First-principles data

| formula | symmetry | theory | density of electronic states at ε_F [per eV per atom] |
|---|---|---|---|
| AuCuTe₂Se₂ | P2/c, #13 | r2SCAN | 0.032 |
| Ca2Pd2Pt | C2/c | r2SCAN | 0.32 |
| BiSnIr | F-43m, #216 | r2SCAN | 0.58 |
| CuPt-ordered In₀.₅Ga₀.₅Sb | R3m, #160 | r2SCAN+rVV10 | 0.003 |
| Gd5Si3 | P63/mcm | r2SCAN | 0.27 |
| Ta₃GeC₂ | P6₃/mmc, #194 | r2SCAN | 0.36 |
| Au14InAl | Amm2 | r2SCAN | 0.29 |
| Ru₅MnTa₆ | Immm, #71 | r2SCAN | 0.66 |
| In₇La | Fm-3m, #225 | r2SCAN | 0.52 |
| Ir₅MoNb₄ | P4/mmm, #123 | r2SCAN | 0.77 |
| BiLa₆Sb₅ | C2/m, #12 | r2SCAN+rVV10 | 0.071 |
| VTi₃N₄ | Cmmm, #65 | r2SCAN | 0.32 |
| ZnAuPd₆ | C2/m, #12 | r2SCAN | 0.93 |
| RhMnSe₄ | P2/m, #10 | r2SCAN+rVV10 | 0.42 |
| Ba2MgZn3Si4 | P-4m2 | r2SCAN | 0.23 |
| Al₂InAg₆ | C2/c, #15 | r2SCAN | 0.27 |